{"compound": "bilayer of WSiGeN4 (N-Ge-N-W-N-Si-N from the bottom) on WSi2N4 in AbBcBbA CbBaBbC stacking", "system": "stacking notation starts at the bottom, capitals mark anions, common in-plane lattice imposed on the layers", "method": "r2SCAN+rVV10", "remark": "not checked against measurements", "Ev(Γ) vs. top-surface vacuum level [eV]": -4.595, "VBM weight on layer 1 from the bottom [%]": 98, "VBM weight on layer 2 from the bottom [%]": 2, "conduction band minimum at K relative to the top vacuum level [eV]": -3.102, "share of the CBM partial charge density in layer 1 from the bottom [%]": 0.00, "share of the CBM partial charge density in layer 2 from the bottom [%]": 100}
{"compound": "single layer of SnS-type PbSnSSe with Sn and S in the upper sublayer and Pb and Se in the lower sublayer", "system": "initialized with a polar distortion and relaxed", "method": "GGA-PBEsol", "remark": "not checked against measurements", "energy of the valence band top measured from the vacuum level above [eV]": -4.689, "conduction band minimum relative to the top vacuum level [eV]": -3.515}
{"compound": "AbC AcB structure of the antiparallel (AP) bilayer with MgCl2 above PtSe2", "system": "stacking notation starts at the bottom, capitals mark anions, common in-plane lattice imposed on the layers", "method": "rev-vdW-DF2 with spin-orbit coupling", "remark": "not checked against measurements", "Ev(Γ) vs. top-surface vacuum level [eV]": -5.403, "VBM weight on layer 1 from the bottom [%]": 100, "VBM weight on layer 2 from the bottom [%]": 0.00, "EC − E_vac (vacuum above, CBM at k = Γ + 0.44(M − Γ)) [eV]": -4.307, "share of the CBM partial charge density in layer 1 from the bottom [%]": 98, "share of the CBM partial charge density in layer 2 from the bottom [%]": 2}
{"compound": "2D NbOFCl (NbOI2 prototype), F top / Cl bottom", "system": "initialized with a polar distortion and relaxed", "method": "r²SCAN", "remark": "not checked against measurements; another form is lower than the polar one", "energy of the valence band top measured from the vacuum level above [eV]": -6.646, "conduction band minimum relative to the top vacuum level [eV]": -5.861}
{"compound": "6-layer stack of BN in Ab Ca Ab Ca Ab Bc stacking", "system": "stacking listed bottom to top, anions in uppercase", "method": "optB86b-vdW", "remark": "not checked against measurements", "energy of the valence band top measured from the vacuum level above [eV]": -5.764, "conduction band minimum relative to the top vacuum level [eV]": -1.530}
{"compound": "bilayer of GaSe-type Ga2SeTe (Se-Ga-Ga-Te from the bottom) on SnSe2 in AbC AccA stacking", "system": "stacking notation starts at the bottom, capitals mark anions, common in-plane lattice imposed on the layers", "method": "HSE06 on r2SCAN+rVV10 geometries", "remark": "not checked against measurements", "Ev(Γ) vs. top-surface vacuum level [eV]": -5.369, "VBM weight on layer 1 from the bottom [%]": 0.00, "VBM weight on layer 2 from the bottom [%]": 100, "vacuum-aligned CBM at M (top-side vacuum reference) [eV]": -4.747, "share of the CBM partial charge density in layer 1 from the bottom [%]": 97, "share of the CBM partial charge density in layer 2 from the bottom [%]": 3}
{"compound": "monolayer GaSe-type AlS on a polar monolayer of α-In2Se3-type Ga2S3", "system": "1×1 on 1×1 cells, the polar layer strained to fit, the polar layer's dipole away from GaSe-type AlS, which lies on its sixfold side", "method": "rev-vdW-DF2 with spin-orbit coupling", "remark": "not checked against measurements", "VBM energy at 0.37 of the way from Γ to K, with the vacuum level above the slab set to zero [eV]": -6.336, "VBM weight on layer 1 from the bottom [%]": 9, "VBM weight on layer 2 from the bottom [%]": 91, "vacuum-aligned CBM at M (top-side vacuum reference) [eV]": -5.096, "share of the CBM partial charge density in layer 1 from the bottom [%]": 98, "share of the CBM partial charge density in layer 2 from the bottom [%]": 2}
{"compound": "single-layer α-In2Se3-structured Al2SeTe2 with atomic planes Se/Al/Te/Al/Te from the bottom up", "system": "reversed form (fourfold metal above) on the polar form's lattice, polar form being the one with its fourfold metal below", "method": "GGA-PBEsol", "remark": "not checked against measurements", "energy of the valence band top measured from the vacuum level above [eV]": -4.189, "conduction band minimum relative to the top vacuum level [eV]": -3.269}
{"compound": "AbC/BcA-stacked ZrSSe over SnS2 (S, Zr and Se planes from the bottom up)", "system": "stacking notation starts at the bottom, capitals mark anions, common in-plane lattice imposed on the layers", "method": "HSE06 on r2SCAN+rVV10 geometries", "remark": "not checked against measurements", "Ev(Γ) vs. top-surface vacuum level [eV]": -6.373, "VBM weight on layer 1 from the bottom [%]": 0.00, "VBM weight on layer 2 from the bottom [%]": 100, "vacuum-aligned CBM at M (top-side vacuum reference) [eV]": -5.170, "share of the CBM partial charge density in layer 1 from the bottom [%]": 39, "share of the CBM partial charge density in layer 2 from the bottom [%]": 61}
{"compound": "polar monolayer CuInP2S6 carrying a H-WTe2 monolayer on top", "system": "√3×√3 on 1×1 cells, rotated by 30°, the polar layer strained to fit, the polar layer's dipole away from H-WTe2, which lies on its side without the Cu", "method": "r2SCAN+rVV10", "remark": "not checked against measurements", "valence band maximum relative to the vacuum above, at Γ in the supercell's folded zone [eV]": -4.888, "VBM weight on layer 1 from the bottom [%]": 1, "VBM weight on layer 2 from the bottom [%]": 99, "vacuum-aligned CBM (top-surface vacuum, supercell Γ) [eV]": -4.452, "share of the CBM partial charge density in layer 1 from the bottom [%]": 93, "share of the CBM partial charge density in layer 2 from the bottom [%]": 7}
{"compound": "bilayer of H-MoSeTe (Te-Mo-Se from the bottom) on H-MoSeTe (Se-Mo-Te from the bottom) in AbA BaB stacking", "system": "stacking listed bottom to top, anions in uppercase", "method": "HSE06 on r2SCAN+rVV10 geometries", "remark": "not checked against measurements", "valence band maximum at the K point with respect to the top-surface vacuum level [eV]": -5.853, "VBM weight on layer 1 from the bottom [%]": 50, "VBM weight on layer 2 from the bottom [%]": 50, "conduction-band minimum (CBM) located 0.58 of the way from Γ to K, measured from the upper-surface vacuum level [eV]": -4.296, "share of the CBM partial charge density in layer 1 from the bottom [%]": 50, "share of the CBM partial charge density in layer 2 from the bottom [%]": 50}
{"compound": "bilayer of BiTeCl (Te-Bi-Cl from the bottom) in AbC BcA stacking", "system": "stacking listed bottom to top, anions in uppercase", "method": "r2SCAN+rVV10", "remark": "not checked against measurements", "VBM energy at 0.24 of the way from Γ to K, with the vacuum level above the slab set to zero [eV]": -7.103, "VBM weight on layer 1 from the bottom [%]": 5, "VBM weight on layer 2 from the bottom [%]": 95, "zone-center conduction-band minimum (CBM) measured from the upper-surface vacuum level [eV]": -5.837, "share of the CBM partial charge density in layer 1 from the bottom [%]": 94, "share of the CBM partial charge density in layer 2 from the bottom [%]": 6}
{"compound": "parallel bilayer of Bi2Se3 in AbCaB CaBcA stacking", "system": "stacking listed bottom to top, anions in uppercase", "method": "optB86b-vdW", "remark": "not checked against measurements", "energy of the valence band top measured from the vacuum level above [eV]": -5.740, "conduction band minimum relative to the top vacuum level [eV]": -5.206}
{"compound": "a bilayer of H-WSTe (S-W-Te from the bottom) on H-WSTe (Te-W-S from the bottom) in AbA CbC stacking", "system": "sites lettered from the bottom, anions in capitals", "method": "r2SCAN+rVV10", "remark": "not checked against measurements", "Ev(Γ) vs. top-surface vacuum level [eV]": -3.724, "VBM weight on layer 1 from the bottom [%]": 50, "VBM weight on layer 2 from the bottom [%]": 50, "conduction-band minimum (CBM) located 0.56 of the way from Γ to K, measured from the upper-surface vacuum level [eV]": -3.138, "share of the CBM partial charge density in layer 1 from the bottom [%]": 50, "share of the CBM partial charge density in layer 2 from the bottom [%]": 50}
{"compound": "P-stacked heterobilayer of GaSe-structured AlSe over PtSe2 with the AbC AbbA stacking sequence", "system": "stacking notation starts at the bottom, capitals mark anions, common in-plane lattice imposed on the layers", "method": "r2SCAN+rVV10", "remark": "not checked against measurements", "VBM energy at 0.24 of the way from Γ to K, with the vacuum level above the slab set to zero [eV]": -5.572, "VBM weight on layer 1 from the bottom [%]": 67, "VBM weight on layer 2 from the bottom [%]": 33, "EC − E_vac (vacuum above, CBM at k = Γ + 0.48(M − Γ)) [eV]": -4.157, "share of the CBM partial charge density in layer 1 from the bottom [%]": 97, "share of the CBM partial charge density in layer 2 from the bottom [%]": 3}
{"compound": "a bilayer of α-In2Se3-type In2Te3 (fourfold side down) on α-In2Se3-type In2Te3 (fourfold side up) in AcBbA BaAcB stacking", "system": "sites lettered from the bottom, anions in capitals", "method": "optB86b-vdW", "remark": "not checked against measurements", "energy of the valence band top measured from the vacuum level above [eV]": -5.593, "conduction band minimum relative to the top vacuum level [eV]": -5.193}
{"compound": "a bilayer of GaSe-type GaInS2 (S-In-Ga-S from the bottom) on GaSe in AbbA BaaB stacking", "system": "sites lettered from the bottom, anions in capitals, strained to a common lattice", "method": "DFT-LDA", "remark": "not checked against measurements", "energy of the valence band top measured from the vacuum level above [eV]": -5.581, "conduction band minimum relative to the top vacuum level [eV]": -4.367}
{"compound": "monolayer SnSSe on monolayer SnS2, Se-Sn-S from the bottom, in AbC AbC stacking", "system": "stacking notation starts at the bottom, capitals mark anions, common in-plane lattice imposed on the layers", "method": "r2SCAN+rVV10", "remark": "not checked against measurements", "Ev(Γ) vs. top-surface vacuum level [eV]": -6.544, "VBM weight on layer 1 from the bottom [%]": 0.00, "VBM weight on layer 2 from the bottom [%]": 100, "vacuum-aligned CBM at M (top-side vacuum reference) [eV]": -5.461, "share of the CBM partial charge density in layer 1 from the bottom [%]": 88, "share of the CBM partial charge density in layer 2 from the bottom [%]": 12}
{"compound": "parallel AbC BccB stacking of a GaSe-prototype AlSe layer on a HfSe2 layer", "system": "stacking notation starts at the bottom, capitals mark anions, common in-plane lattice imposed on the layers", "method": "DFT-LDA", "remark": "not checked against measurements", "energy of the valence band top measured from the vacuum level above [eV]": -5.547, "conduction band minimum relative to the top vacuum level [eV]": -5.226}
{"compound": "2L MoSSe (SMoSe–SeMoS, AbA BcB stacking)", "system": "P⊥ = 1 GPa, sites bottom → top, anions uppercase", "method": "rev-vdW-DF2 with spin-orbit coupling", "remark": "not checked against measurements", "Ev(Γ) vs. top-surface vacuum level [eV]": -6.034, "VBM weight on layer 1 from the bottom [%]": 45, "VBM weight on layer 2 from the bottom [%]": 55, "conduction-band minimum (CBM) located 0.55 of the way from Γ to K, measured from the upper-surface vacuum level [eV]": -4.823, "share of the CBM partial charge density in layer 1 from the bottom [%]": 58, "share of the CBM partial charge density in layer 2 from the bottom [%]": 42}